amorphous HfO$_2$ surface with an F coverage of 6.7 nm⁻², reaction HfCl3* + F* + HCl(g) → HfCl4* + HF(g) at a top Hf atom (originally bonded to 5 F and 1 O), 1.19 nm^2 surface supercell by HSE06-D3(BJ)//r2SCAN+rVV10 (remark: not checked against measurements; a state may be metastable; one patch of a glass that a learned potential made; the surface is metastable, as it has a lower form) => reaction energy of the ligand's uptake 0.06 eV
amorphous Al$_2$O$_3$ surface with an F coverage of 7.2 nm⁻², reaction AlH* + F* + H2(g) → AlH2* + HF(g) at a top Al atom (originally bonded to 2 O and 2 F), 1.11 nm^2 surface supercell by HSE06-D3(BJ)//r2SCAN+rVV10 (remark: not checked against measurements; a state may be metastable; one patch of a glass that a learned potential made; the surface is metastable, as it has a lower form) => reaction energy of the ligand's uptake 1.95 eV